Task: estimate the SOGGA result for Ca₂Mg₃Au₂Ga(010) surface (space group Cm) (10.9 Å film) (remark: doubtful: it includes the strain energy of another functional's geometry).
Answer: surface energy 1.0 J/m2

Task: estimate the PBEsol result for Nb₈Ni(100) surface (space group I4/mmm) (19.1 Å film).
Answer: surface energy 2.8 J/m2

Task: estimate the LDA result for the Ti_{Mn} defect in CrMn₂Si (space group Fm3̄m) (1 in 16).
Answer: density of states within about 0.4 eV of the Fermi level 0.923 states/eV per atom

Q: What does OFR2 give for a neutral Sc-on-Ru antisite in Sc5RuPd4 (space group P4/mmm) (40-atom cell, from the pure elements) (remark: doubtful: it includes the strain energy of another functional's geometry)?
A: The formation energy is 2.3 eV.

Q: What does HSE06+D3 give for a sheet of Mo₃S₅Te (space group Cm) (1 layer)?
A: The calculated band gap is 2.2 eV.

Task: estimate the LDA result for Ti₃C₂O(010) surface (space group C2/m) (13.6 Å film).
Answer: work function 3.4 eV

Q: What does HSE06 give for ZrTaN₃ (space group Pnma)?
A: The formation energy is -1.3 eV/atom.

Task: estimate the HSE06 result for Cl substituting for O (site 2 of 3) in Ba3Ru2O7 (space group I4/mmm) (7.14% Cl).
Answer: density of states within about 0.4 eV of the Fermi level 0.026 states/eV per atom, spin polarisation near the Fermi level -91.12 %, net spin moment of the cell 9 μB and largest spin moment on one atom 1.855 μB